Formula, Case, Functional, Remark, Valence band maximum of the slab's upper half relative to vacuum [eV], Local LUMO energy in the slab's upper half (vacuum level as zero) [eV]
rearranged OH-terminated amorphous InGaZnO4 after adsorption of 3.4 HF/nm², 1.16 nm² surface cell, HSE06//r2SCAN+rVV10, "a rebuilt layer, which a real surface needn't reach; one patch of a glass that a learned potential made", -7.90, -3.59